Computed values

With r²SCAN+rVV10, we obtain for the reaction O-AlMe2* + H2O → O-AlMe(OH)* + CH4 (co-reactant's ligand exchange; following O-H* + AlMe3 → O-AlMe2* + CH4; the grafted Al is bonded to one O and one OH of the surface) on hydroxylated α-cristobalite SiO2(101) with 4.9 single silanols per nm² (in-plane supercell area 1.63 nm²) (remark: not checked against measurements; includes a rearrangement after desorption) a desorption energy of the gaseous product of -0.32 eV.

Calculations on the reaction GeH4(g) + Cl* → GeH3* + HCl(g) (exchange with a surface group; the two bonds swap partners) at a surface Ge atom next to Ge on Cl-covered Si(001)-2×1 (2.36 nm² cell) with HSE06-D3(BJ)//r²SCAN+rVV10 (remark: not checked against measurements; includes a rearrangement after desorption) yield a desorption energy of the gaseous product of -0.14 eV.

Calculations on the etch step *OH + *OH → *O + H2O(g) (H2O forming from OH and a neighbouring OH; once the site has reacted with 2 HCl) on tetragonal SrTiO3(001) exposing a bare SrO surface plane (1.21 nm² slab cell) with RPBE//r²SCAN+rVV10 (remark: not checked against measurements; the product is barely a minimum) yield a product desorption energy of 0.62 eV.

With HSE06-D3(BJ)//r²SCAN+rVV10, we obtain for the etch step (*Si)SiCl3 + Cl(g) → *Si• + SiCl4(g) (Cl• breaking the last Si-Si back bond) on Si(111) with a full layer of H, one on each top Si atom (1.15 nm² slab cell) (remark: not checked against measurements) a product desorption energy of 0.50 eV.

Calculations on the etch step (*N)2SiF2 + HF(g) + NH3(g) → (*N)SiF3 + *NH + NH3(g) (HF breaking the Si-N back bond, with NH3 as the proton's relay; once the site has reacted with 1 HF) on amorphous Si3N4 with 4.3 F and 4.3 NH per nm² (at the Si that starts bonded to F at 1.58, F at 1.58, N at 1.72 and N at 1.74 Å, whose 1.72 Å bond breaks, 1.16 nm² cell) with RPBE//r²SCAN+rVV10 (remark: not checked against measurements; a better way to the gas may need less; its edge-sharing tetrahedra may be unusually reactive; one patch of a glass that a learned potential made; one site of one small amorphous model; the surface is metastable, as it has a lower form) yield a desorption energy of the gas-phase product of 0.14 eV.

With r²SCAN+rVV10, we obtain for the ligand transfer F* + SiHCl(CH3)2 → Cl* + SiHF(CH3)2, which hands Cl to a top Zr atom (originally bonded to 5 F and 3 O) on fluorinated (-111)-oriented slab of monoclinic ZrO2 with 18.0 × 10¹⁴ fluorine atoms per cm² (1.33 nm² slab cell) (remark: not checked against measurements; includes a rearrangement after desorption; the ligand ends on another atom; the starting site has a lower form; the surface is metastable, as it has a lower form) a product desorption energy of -0.37 eV.

With HSE06-D3(BJ)//r²SCAN+rVV10, we obtain for the reaction O-H* + SiH3(NiPr2) → O-SiH3* + HNiPr2 (first ligand exchange) on Ge(100) (2×1) dimer surface, one OH and one H per dimer, OH on the same-side atom of successive dimers (in-plane supercell area 1.28 nm²) (remark: not checked against measurements; includes a rearrangement after desorption; the by-product is still bonded) a desorption energy of the gaseous product of -0.11 eV.

With r²SCAN+rVV10, we obtain for the ligand transfer F* + SiCl4 → Cl* + SiFCl3, which hands Cl to a top Ga atom (originally bonded to 3 F and 2 O) on fluorinated β-Ga2O3 (010) surface with an F coverage of 11.6 nm⁻² (1.37 nm² slab cell) (remark: not checked against measurements; includes a rearrangement after desorption; the ligand ends on another atom; the surface is metastable, as it has a lower form) a product desorption energy of 0.00 eV.

Calculations on the reaction O-H* + Ta(NtBu)(NEt2)3 → O-Ta(NtBu)(NEt2)2* + HNEt2 (first ligand exchange) on amorphous InGaZnO4 with 6.9 OH/nm² (in-plane supercell area 1.16 nm²) with RPBE//r²SCAN+rVV10 (remark: not checked against measurements; includes a rearrangement after desorption; one patch of a glass that a learned potential made) yield a desorption energy of the gaseous product of -1.91 eV.

With HSE06-D3(BJ)//r²SCAN+rVV10, we obtain for the etch step *Al + *NH2 + HCl(g) → *Al-Cl + NH3(g) (HCl turning NH2 into NH3) on AlN(0001), with NH2 on three in four of the top Al atoms and NH3 on the rest (1.00 nm² cell) (remark: not checked against measurements; a better way to the gas may need less; other bonds change too; the polar slab has an unscreened field) a desorption energy of the gas-phase product of 2.10 eV.

Calculations on the ligand transfer F* + Si(CH3)4 → CH3* + SiF(CH3)3, which hands CH3 to a top La atom (originally bonded to 9 F) on (0001) LaF3 (1.33 nm² slab cell) with rev-vdW-DF2//r²SCAN+rVV10 (remark: not checked against measurements; includes a rearrangement after desorption; other bonds change too) yield a product desorption energy of -0.05 eV.

With RPBE//r²SCAN+rVV10, we obtain for the etch step *OH + *OH → *O + H2O(g) (H2O forming from OH and a neighbouring OH; once the site has reacted with 2 HF) on bare rutile TiO2(110) (1.15 nm² cell) (remark: not checked against measurements; a better way to the gas may need less; sensitive to the slab's thickness) a product desorption energy of 0.72 eV.

With r²SCAN+rVV10, we obtain for the reaction O-H* + AlEt3 → O-AlEt2* + C2H6 (first ligand exchange) on hydroxylated monoclinic HfO2(-111) with 2.3×10¹⁴ cm⁻² terminal and 2.3×10¹⁴ cm⁻² bridging OH groups (in-plane supercell area 1.31 nm²) (remark: not checked against measurements; includes a rearrangement after desorption; other bonds change too) a desorption energy of the gaseous product of -0.62 eV.

With r²SCAN+rVV10, we obtain for the etch step *Ge + *OH + HF(g) → *Ge-F + H2O(g) (HF turning OH into H2O; once the site has reacted with 1 HF) on (110) face of rutile GeO2 without adsorbates (1.07 nm² slab cell) (remark: not checked against measurements; a better way to the gas may need less; sensitive to the slab's thickness) a product desorption energy of 2.16 eV.

Calculations on the etch step *Ta + *OH + HF(g) → *Ta-F + H2O(g) (HF turning OH into H2O) on amorphous Ta2O5 with a surface OH density of 4.7 nm⁻² (at a site with one Ta that starts bonded to O at 1.88, O at 1.93, O at 1.98, O at 2.01, O at 2.02 and O at 2.14 Å, 1.27 nm² cell) with RPBE//r²SCAN+rVV10 (remark: not checked against measurements; a better way to the gas may need less; one patch of a glass that a learned potential made; the surface is metastable, as it has a lower form) yield a desorption energy of the gas-phase product of 0.56 eV.

With HSE06-D3(BJ)//r²SCAN+rVV10, we obtain for the reaction O-H* + Ru(EtCp)(dmpd) → O-Ru(EtCp)* + Hdmpd (first ligand exchange; dmpd = 2,4-dimethylpentadienyl) on (0001)-oriented α-Al2O3 with a hydroxylated surface, 15.3 bridge-bonded OH per nm² (in-plane supercell area 1.37 nm²) (remark: not checked against measurements; includes a rearrangement after desorption) a desorption energy of the gaseous product of -0.39 eV.

Calculations on the etch step *RuO3 + *Cl → RuO3Cl(g) (the Ru is an adatom, and takes Cl from the terrace) on (0001) surface of ruthenium carrying 6.0 Cl per nm² on the terrace (1.01 nm² slab cell) with rev-vdW-DF2//r²SCAN+rVV10 (remark: not checked against measurements; the open-shell product is less sure; the product is barely a minimum) yield a product desorption energy of 4.12 eV.